## RuTi (space group No. 221), Hf solute, Δμ$_{i}$ ≤ 0 and vacancy E$_{f}$ ≥ 0 as the only bounds on the rich limits, no limits from other compounds
PBEsol on r2SCAN geometries results
remark: the same calculation in r2SCAN missed its lab check
equilibrium activation energy of diffusion by Ti vacancies, from its most stable site (Ru-rich): 4.81 eV
equilibrium activation energy of diffusion by Ti vacancies, from its most stable site (Ti-rich): 6.32 eV

## BAs (space group No. 216), tensile loading in the [210] direction, uniaxial stress state
r2SCAN results
distance between the B-As neighbours that the load stretches most (at 0% tensile strain): 2.072 Å
distance between the B-As neighbours that the load stretches most (at 1% tensile strain): 2.081 Å
distance between the B-As neighbours that the load stretches most (at 2.5% tensile strain): 2.095 Å
distance between the B-As neighbours that the load stretches most (at 5% tensile strain): 2.119 Å
distance between the B-As neighbours that the load stretches most (at 7.5% tensile strain): 2.146 Å
distance between the B-As neighbours that the load stretches most (at 10% tensile strain): 2.173 Å

## oxygen vacancy (V_O) close to the interface between amorphous HfO$_{2}$ and amorphous In$_{2}$O$_{3}$, a-In$_{2}$O$_{3}$ side of interface 1, d = 0.6 Å
HISS results
remark: one site in one model; shallow levels aren't counted; includes a wider rearrangement of the stack; a lower structure may be missing
stable charge across the gap of amorphous In2O3: 2 e

## reaction Ti(CH3)2Cp2(g) + 2 SiHCl3(g) + 18 H2(g) → TiSi2(s) + 12 CH4(g) + 6 HCl(g)
ωB97M-V with measured sublimation enthalpies and rev-vdW-DF2's formation energy of the solid results
remark: this method missed its lab check
reaction enthalpy at 298 K: -7.97 eV